Ge3SiO8 (C2), -1.6% biaxial strain in the (010) plane; r²SCAN; reciprocal of the direction-averaged inverse hole effective mass: 2.841 m_e